First-principles data

According to transition-state theory on HSE06-D3(BJ)//r2SCAN+rVV10, the reaction O-H* + Al(iBu)3 → O-Al(iBu)2* + isobutane (Al(iBu)3 = triisobutylaluminium) on SiOCH, modeled as methylated amorphous SiO2 with 2.8 Si-CH3 and 1.4 OH per nm² (A = 1.45 nm², P = 10 Pa) (remark: r2SCAN+rVV10 missed its lab check on sticking probabilities; crowded by its periodic images; one patch of a glass that a learned potential made; the slab may have a lower form) has a Arrhenius activation energy of the reaction from the adsorbed state (250 °C) of 0.20 eV and a log10 of the rate constant of the reaction from the adsorbed state in s⁻¹ (250 °C) of 11.2. At the transition-state theory on rev-vdW-DF2//r2SCAN+rVV10 level, the reaction MoCl5 → MoCl4* + Cl* at a full inhibitor layer of 3-hexyne (bound by hexyne → C6H9* + ½ H2; 3.4 per nm²) on clean (110) facet of W (A = 1.48 nm², P = 10 Pa) (remark: not checked against measurements; each molecule is taken to wait as the bound ion; from a constrained structure, not a true saddle; the adsorbed precursor is ionized, so this holds only at about one per cell; the inhibitors move aside, over an unknown barrier; the top may be a constrained point on the way into the layer; with estimated vibrations) shows a Arrhenius activation energy of the reaction from the adsorbed state (400 °C) of 1.82 eV, a log10 of the rate constant of the reaction from the adsorbed state in s⁻¹ (400 °C) of -1.5 and a log10 of the forward rate per site in s⁻¹, ignoring the reverse reaction (400 °C) of -6.1. According to transition-state theory on rev-vdW-DF2//r2SCAN+rVV10, the reaction Ru(tmm)(CO)3 → C7H5O3Ru* + H* (by C-H scission; Ru(tmm)(CO)3 = tricarbonyl(trimethylenemethane)ruthenium) at a full inhibitor layer of HCOOH (bound by HCOOH → CHO2* + ½ H2; 7.6 per nm²), less one molecule per cell, on clean (0001) facet of Ru (A = 1.57 nm², P = 10 Pa) (remark: not checked against measurements; an unconfirmed saddle; the inhibitors move aside, over an unknown barrier; with estimated vibrations) has a Arrhenius activation energy of the reaction from the adsorbed state (250 °C) of 1.73 eV, a log10 of the rate constant of the reaction from the adsorbed state in s⁻¹ (250 °C) of -3.6, a log10 of the reverse rate constant in s⁻¹ (250 °C) of 11.0 and a log10 of the reaction probability per collision (250 °C) of -16.3. At the transition-state theory on rev-vdW-DF2//r2SCAN+rVV10 level, the reaction O-H* + Hf(NO3)4 → O-Hf(NO3)3* + HNO3 on OH- and NH-terminated β-Si3N4(0001) (6.0 OH/nm², 6.0 NH/nm²) (A = 1.50 nm², P = 10 Pa) (remark: this method missed its lab check on sticking probabilities; includes a surface proton's move; the slab has a lower form) shows a Arrhenius activation energy of the reaction from the adsorbed state (250 °C) of 0.94 eV and a log10 of the rate constant of the reaction from the adsorbed state in s⁻¹ (250 °C) of 3.0. At the transition-state theory on optB88-vdW//r2SCAN+rVV10 level, the reaction MoO2Br2 → MoO2Br* + Br* at a full inhibitor layer of acetylacetone (enol) (bound by Hacac → C5H7O2* + ½ H2; 3.4 per nm²) on TiN (100), bare (A = 1.78 nm², P = 10 Pa) (remark: not checked against measurements; from a constrained structure, not a true saddle; its electronic state is in doubt; the adsorbed precursor is ionized, so this holds only at about one per cell; with estimated vibrations) shows a Arrhenius activation energy of the reaction from the adsorbed state (400 °C) of 1.09 eV, a log10 of the rate constant of the reaction from the adsorbed state in s⁻¹ (400 °C) of 3.0 and a log10 of the forward rate per site in s⁻¹, ignoring the reverse reaction (400 °C) of -2.6. According to transition-state theory on optB88-vdW//r2SCAN+rVV10, the reaction O-H* + BuCCH → O-(BuCCH·H)* (BuCCH = 1-hexyne) on amorphous Al2O3 with 7.2 OH per nm² (1.11 nm² cell, gas at 10 Pa) (remark: r2SCAN+rVV10 missed its lab check on sticking probabilities; includes a surface proton's move; one patch of a glass that a learned potential made; other bonds change too; the slab has a lower form) has a Arrhenius activation energy of the reaction from the adsorbed state (250 °C) of 1.35 eV, a log10 of the rate constant of the reaction from the adsorbed state in s⁻¹ (250 °C) of -2.1, a log10 of the reverse rate constant in s⁻¹ (250 °C) of 1.7 and a log10 of the forward rate per site in s⁻¹, ignoring the reverse reaction (250 °C) of -6.5. According to transition-state theory on r2SCAN+rVV10, the reaction O-H* + Ru(EtCp)2 → O-Ru(EtCp)* + EtCpH (Ru(EtCp)2 = bis(ethylcyclopentadienyl)ruthenium) at a full inhibitor layer of butanethiol (bound by BuSH + OH* → C4H9S* + H2O; 3.3 per nm²), less one molecule per cell, on amorphous HfO2 with 6.7 OH/nm² (A = 1.19 nm², P = 10 Pa) (remark: not checked against measurements; a lower path may exist; one patch of a glass that a learned potential made; with estimated vibrations) has a Arrhenius activation energy of the reaction from the adsorbed state (250 °C) of 2.22 eV, a log10 of the prefactor of the reaction from the adsorbed state in s⁻¹ (250 °C) of 12.5, a log10 of the rate constant of the reaction from the adsorbed state in s⁻¹ (250 °C) of -8.9, a log10 of the reverse rate constant in s⁻¹ (250 °C) of 4.7 and a log10 of the forward rate per site in s⁻¹, ignoring the reverse reaction (250 °C) of -14.0. According to transition-state theory on optB88-vdW//r2SCAN+rVV10, the reaction C2H3O* + H2O → C2H4O + OH* at a full inhibitor layer of acetic acid (bound by AcOH → C2H3O* + O* + ½ H2; 3.9 per nm²) on clean (110) facet of Mo (A = 1.54 nm², P = 10 Pa) (remark: r2SCAN+rVV10 missed its lab check on layers' densities and losses) has a Arrhenius activation energy of the reaction from the adsorbed state (250 °C) of 0.75 eV, a log10 of the rate constant of the reaction from the adsorbed state in s⁻¹ (250 °C) of 2.8, a log10 of the reverse rate constant in s⁻¹ (250 °C) of 5.4, a Arrhenius activation energy of desorption of the gaseous product (250 °C) of 0.99 eV, a log10 of the rate constant of desorption of the gaseous product in s⁻¹ (250 °C) of 9.0 and a log10 of the reaction probability per collision (250 °C) of -8.5. According to transition-state theory on r2SCAN+rVV10, the reaction [C2H5O]* + HfCl4 → Cl* + [C2H5O]HfCl3 at a full inhibitor layer of ethanol (bound by EtOH + OH* → C2H5O* + H2O; 4.7 per nm²) on amorphous Ta2O5 with 4.7 OH per nm² (1.27 nm² cell, gas at 10 Pa) (remark: not checked against measurements; from a constrained structure, not a true saddle; one patch of a glass that a learned potential made; the products lie above the transition state; the slab has a lower form; the top may be a constrained point on the way into the layer; with estimated vibrations) has a Arrhenius activation energy of the reaction from the adsorbed state (250 °C) of 0.14 eV, a log10 of the prefactor of the reaction from the adsorbed state in s⁻¹ (250 °C) of 12.1, a log10 of the rate constant of the reaction from the adsorbed state in s⁻¹ (250 °C) of 10.7 and a log10 of the reaction probability per collision (250 °C) of -2.7. According to transition-state theory on HSE06-D3(BJ)//r2SCAN+rVV10, the reaction [C2H5O]* + Hf(NMe2)4 → NMe2* + [C2H5O]Hf(NMe2)3 (Hf(NMe2)4 = tetrakis(dimethylamido)hafnium) at a full inhibitor layer of ethanol (bound by EtOH + OH* → C2H5O* + H2O; 3.4 per nm²) on OH-terminated a-MoO3 (4.1 OH/nm²) as a model for molybdenum native oxide (A = 1.46 nm², P = 10 Pa) (remark: not checked against measurements; from a constrained structure, not a true saddle; one patch of a glass that a learned potential made; with estimated vibrations) has a Arrhenius activation energy of the reaction from the adsorbed state (250 °C) of 0.41 eV, a log10 of the rate constant of the reaction from the adsorbed state in s⁻¹ (250 °C) of 9.2, a log10 of the reverse rate constant in s⁻¹ (250 °C) of 4.5 and a log10 of the reaction probability per collision (250 °C) of 0.0.